First-principles data

gaseous AsMe2(OtBu), name: (tert-butoxy)dimethylarsine; G0W0@ωB97X-D3(BJ)//ωB97X-D3(BJ); ionisation energy of occupied level 1, counted from the highest, degenerate levels grouped: 8.7 eV; ionisation energy of occupied level 2, counted from the highest, degenerate levels grouped: 9.7 eV; ionisation energy of occupied level 3, counted from the highest, degenerate levels grouped: 11.0 eV; ionisation energy of occupied level 4, counted from the highest, degenerate levels grouped: 11.5 eV; ionisation energy of occupied level 5, counted from the highest, degenerate levels grouped: 12.5 eV; ionisation energy of occupied level 6, counted from the highest, degenerate levels grouped: 12.8 eV
gaseous AlCl3(SMe2), name: trichloro(dimethyl sulfide)aluminium; G0W0@ωB97X-D3(BJ)//ωB97X-D3(BJ); ionisation energy of occupied level 1, counted from the highest, degenerate levels grouped: 11.0 eV